r2SCAN molecular dynamics gives the O recoil in Al2O3 (corundum structure, bonded to 4 Al, 190-atom cell at 0 K, kicked about 3° off the line of one of its bonds, towards that neighbour, 3° from pointing at a bonded neighbour, 120° from the c axis, on a line that passes 0.1 Å from the Al atom 1.9 Å ahead, one trajectory after a recoil of 42.8 eV) a ΔE_pot at 27.92 fs (relative to the pristine crystal) of 25.68 eV, a ΔE_pot at 42.41 fs (relative to the pristine crystal) of 29.62 eV, a ΔE_pot at 63.46 fs (relative to the pristine crystal) of 30.07 eV, a ΔE_pot at 92.73 fs (relative to the pristine crystal) of 24.31 eV, a ΔE_pot at 139.77 fs (relative to the pristine crystal) of 20.09 eV and a ΔE_pot at 209.9 fs (relative to the pristine crystal) of 16.57 eV.
r2SCAN molecular dynamics predicts that the Ge recoil in Ge [Fd-3m] (bonded to 4 Ge, 144-atom cell at 0 K, kicked along [-1 -0.32 -0.49], 54° from pointing at a bonded neighbour, on a line that passes 0.6 Å from the Ge atom 4.7 Å ahead, one trajectory after a recoil of 14.3 eV) has a ΔE_pot at 6.68 fs (relative to the pristine crystal) of 0.80 eV, a ΔE_pot at 8.56 fs (relative to the pristine crystal) of 1.21 eV, a ΔE_pot at 12.41 fs (relative to the pristine crystal) of 2.13 eV, a ΔE_pot at 18.49 fs (relative to the pristine crystal) of 3.32 eV, a ΔE_pot at 27.13 fs (relative to the pristine crystal) of 4.15 eV and a ΔE_pot at 41.17 fs (relative to the pristine crystal) of 5.92 eV.
HSE06 on r2SCAN geometries predicts that the N recoil in AlN [P6_3mc] (wurtzite structure, bonded to 4 Al, 192-atom cell at 0 K, kicked along [-1 0.57 0.43 0.55], 33° from pointing at a bonded neighbour, on a line that passes 1.0 Å from the Al atom 1.6 Å ahead, one trajectory after a recoil of 20.6 eV) (remark: not checked against measurements) has an excess potential energy ΔE_pot over the pristine lattice at the trajectory's highest-energy snapshot of 17.43 eV.
r2SCAN molecular dynamics gives a recoiling Si atom in Si [Fd-3m] (bonded to 4 Si, 144-atom cell at 0 K, kicked along [-1 -0.32 -0.49], 54° from pointing at a bonded neighbour, on a line that passes 0.6 Å from the Si atom 4.5 Å ahead, one trajectory after a recoil of 15.7 eV) a ΔE_pot at 3.26 fs (relative to the pristine crystal) of 0.66 eV, a ΔE_pot at 5.49 fs (relative to the pristine crystal) of 1.61 eV, a ΔE_pot at 7.8 fs (relative to the pristine crystal) of 2.66 eV, a ΔE_pot at 11.46 fs (relative to the pristine crystal) of 3.89 eV, a ΔE_pot at 16.64 fs (relative to the pristine crystal) of 4.68 eV and a ΔE_pot at 25.01 fs (relative to the pristine crystal) of 6.85 eV.
PBEsol on r2SCAN geometries predicts that the Ge recoil in SiGe [F-43m] (bonded to 4 Si, 144-atom cell at 0 K, kicked about 3° off [110], 33° from pointing at a bonded neighbour, on a line that passes 0.2 Å from the Ge atom 3.9 Å ahead, one trajectory after a recoil of 27.1 eV) (remark: not checked against measurements) has an excess potential energy ΔE_pot over the pristine lattice at the trajectory's highest-energy snapshot of 18.13 eV.
PBEsol on r2SCAN geometries predicts that the N recoil in Si3N4 (β-Si3N4 structure, off the threefold axes, bonded to 3 Si, 182-atom cell at 0 K, kicked along [-0.03 -0.1 0.13 1], 60° from pointing at a bonded neighbour, on a line that passes 0.3 Å from the Si atom 3.4 Å ahead, one trajectory after a recoil of 56.3 eV) (remark: not checked against measurements) has an excess potential energy ΔE_pot over the pristine lattice at the trajectory's highest-energy snapshot of 39.12 eV.
RPBE on r2SCAN geometries predicts that the Si recoil in SiC [P6_3mc] (4H polytype, on one of the polytype's inequivalent sites, bonded to 4 C, 192-atom cell at 0 K, kicked along [0.71 0.07 -0.78 1], 22° from pointing at a bonded neighbour, on a line that passes 0.7 Å from the C atom 1.8 Å ahead, one trajectory after a recoil of 67.5 eV) (remark: not checked against measurements) has an excess potential energy ΔE_pot over the pristine lattice at the trajectory's highest-energy snapshot of 49.64 eV.
r2SCAN molecular dynamics gives a recoiling O atom in Si2N2O (sinoite structure, axes c < b < a, bonded to 2 Si, 200-atom cell at 0 K, kicked along [0.34 -0.12 -1], 70° from pointing at a bonded neighbour, on a line that passes 0.9 Å from the N atom 3.4 Å ahead, one trajectory after a recoil of 10.9 eV) a ΔE_pot at 29.07 fs (relative to the pristine crystal) of 9.00 eV, a ΔE_pot at 41.29 fs (relative to the pristine crystal) of 9.48 eV, a ΔE_pot at 62.34 fs (relative to the pristine crystal) of 9.34 eV, a ΔE_pot at 93.92 fs (relative to the pristine crystal) of 8.80 eV, a ΔE_pot at 139.53 fs (relative to the pristine crystal) of 8.85 eV and a ΔE_pot at 209.71 fs (relative to the pristine crystal) of 8.60 eV.
r2SCAN molecular dynamics gives a recoiling O atom in HfO2 (monoclinic baddeleyite structure, axes a < b < c, β = 99°, bonded to 4 Hf, 192-atom cell at 0 K, kicked about 3° off [001], 50° from pointing at a bonded neighbour, on a line that passes 0.2 Å from the O atom 2.6 Å ahead, one trajectory after a recoil of 20.6 eV) (remark: may be off, as a trajectory didn't conserve energy well) a ΔE_pot at 2.88 fs (relative to the pristine crystal) of 1.55 eV, a ΔE_pot at 3.62 fs (relative to the pristine crystal) of 2.44 eV, a ΔE_pot at 5.98 fs (relative to the pristine crystal) of 6.24 eV, a ΔE_pot at 8.74 fs (relative to the pristine crystal) of 10.32 eV, a ΔE_pot at 12.18 fs (relative to the pristine crystal) of 11.64 eV and a ΔE_pot at 19.37 fs (relative to the pristine crystal) of 11.67 eV.
PBEsol on r2SCAN geometries predicts that the As recoil in GaAs [F-43m] (bonded to 4 Ga, 144-atom cell at 0 K, kicked along [0.17 -1 0.01], 48° from pointing at a bonded neighbour, on a line that passes 1.6 Å from the Ga atom 4.4 Å ahead, one trajectory after a recoil of 15.7 eV) (remark: not checked against measurements) has an excess potential energy ΔE_pot over the pristine lattice at the trajectory's highest-energy snapshot of 10.79 eV.
r2SCAN molecular dynamics gives the C recoil in C [Fd-3m] (bonded to 4 C, 184-atom cell at 0 K, kicked about 3° off [-1-1-1], 69° from pointing at a bonded neighbour, on a line that passes 0.2 Å from the C atom 4.6 Å ahead, one trajectory after a recoil of 32.6 eV) a ΔE_pot at 25.31 fs (relative to the pristine crystal) of 27.68 eV, a ΔE_pot at 36.91 fs (relative to the pristine crystal) of 25.99 eV, a ΔE_pot at 53.29 fs (relative to the pristine crystal) of 24.70 eV, a ΔE_pot at 80.24 fs (relative to the pristine crystal) of 23.65 eV, a ΔE_pot at 120.02 fs (relative to the pristine crystal) of 24.13 eV and a ΔE_pot at 181.35 fs (relative to the pristine crystal) of 22.35 eV.
r2SCAN gives the Mg recoil in MgO [Fm-3m] (bonded to 6 O, 184-atom cell at 0 K, kicked along [-0.03 0.87 1], 41° from pointing at a bonded neighbour, on a line that passes 0.2 Å from the Mg atom 3.0 Å ahead, one trajectory after a recoil of 39.1 eV) (remark: not checked against measurements) an excess potential energy ΔE_pot over the pristine lattice at the trajectory's highest-energy snapshot of 24.55 eV.